DFT results

dissociation of gaseous FeO into Fe and O atoms; CCSD(T)//ωB97X-D3(BJ) (remark: not checked against measurements; some of this molecule's thresholds have a large triples correction); BDE at 0 K 4.06 eV
one F atom replacing one O atom in amorphous In-Ga-Zn oxide (In:Ga:Zn atomic ratio 2:1:1), on the site of the oxygen atom that had bonds of 1.84, 1.86 and 2.14 Å to Ga, Zn and In, EF at the bottom of the conduction band, with respect to ½F2 and ½O2; HSE06 (relaxed in HSE06) (remark: a learned potential made the glass; not checked against measurements; one site in one model; includes a lasting rearrangement of the glass); formation energy in charge state +1 -1.25 eV; formation energy in charge state -1 0.48 eV